Simulation summary

## monoclinic TiSnS4 (C2/m), free-standing 2D crystal, 3 layers thick
r2SCAN meta-GGA results
E_vac − E_VBM: 6.65 eV

## orthorhombic CoNiAl2 (Imm2), neutral vacant Co site (VCo) (site 1 of 3), cell size N_atoms = 24
DFT (PBE) results
average DOS within approximately ±0.4 eV of the Fermi level: 0.494 states/eV per atom
spin polarization P close to the Fermi level: 1.44 %
M_tot per cell: 2.059 μB
highest spin moment of any atom: 0.615 μB

## Sn3Ge2SiN8 (Pm), neutral Sn-on-Ge antisite (site 2 of 2), 28-atom cell
r²SCAN+rVV10 results
calculated largest gap near E_F: 1.346 eV
calculated energy gap between occupied and unoccupied states: 1.346 eV

## osbornite (titanium nitride), (110) surface, slab thickness = 6.0 Å
DFT (PBE) results
surface energy σ: 2.70 J/m²

## trigonal Li3Cl2Br (P3m1), neutral interstitial F atom (F_i), 36-atom supercell, referenced to the pure elements
SevenNet-0 (machine-learned potential) results
ΔE_f: -2.26 eV

## cubic BaSr (Pm-3m)
WC results
remark: doubtful: it includes the strain energy of another functional's geometry
mixing enthalpy (reference states: Sr and Ba, both in space group Im-3m): 4.082 meV atom⁻¹

## 3R-MoSe2 (R3m), sheet, 1 layer
PET-OMat-S+D3(BJ) (machine-learned potential) results
E_form: -0.58 eV/atom

## tetragonal lithium gallium telluride (P-4m2)
DFT (PBEsol) results
highest Gamma-point phonon wavenumber of the calculated cell: 355.0 cm-1

## Pd2Ni3 (C2/m), (100) surface, 3.7 Å film
DFT (PBEsol) results
surface energy σ: 2.23 J/m²

## IrPtGe2 (Pmn21), (100) surface, 9.1 Å film
PET-MAD-S 1.6 (machine-learned potential) results
surface energy σ: 1.53 J/m²

## Al4P2AsSb (R3m), (11-20) surface, 4.0 Å film
revPBE+D3(BJ) results
remark: doubtful: it includes the strain energy of another functional's geometry
surface energy σ: 0.86 J/m²

## triclinic Bi2Sb4Se2Te7 (P1), neutral vacant Te site (VTe) (site 2 of 7), cell size N_atoms = 30
PBE+D3(BJ) results
avg. 1NN radial relaxation around the defect (+ outward, − inward): -0.161 angstrom
maximum change in position of a host atom: 0.487 angstrom

## tetragonal Zr2TiSnO8 (I-4m2)
DFT (PBE) results
highest Gamma-point phonon wavenumber of the calculated cell: 846.1 cm-1

## rock-salt BaS (Fm-3m)
PET-OMat-S (machine-learned potential) results
compression modulus: 42 GPa
expt.: bulk modulus = 55.1 GPa (powder, isothermal, pressure derivative assumed 5.5, static compression)

## monoclinic WMoC (P2_1/c)
r²SCAN+rVV10 results
remark: doubtful: it includes the strain energy of another functional's geometry
E_form: -0.10 eV/atom

## cubic Au3Cd(111) surface (Pm-3m), slab thickness = 4.9 Å
DFT (PBE) results
remark: doubtful
height difference between the highest and lowest nuclei in the film: 2.645 angstrom